DFT results

At the HISS level, H_i point defect near the interface of a-La<sub>2</sub>O<sub>3</sub> on a-SiO<sub>2</sub> (d = 1.6 Å from interface 2 into a-La<sub>2</sub>O<sub>3</sub>, first shell: 1 La / 1 O (charge +1), 4 La (charge -1)) (remark: one site in one model; includes a wider rearrangement of the stack; not converged with the cell's size; its depth differs with its charge; the same calculation in HSE06 missed its lab check) shows a (+1/-1) charge transition level above the a-La<sub>2</sub>O<sub>3</sub> VBM of 3.72 eV.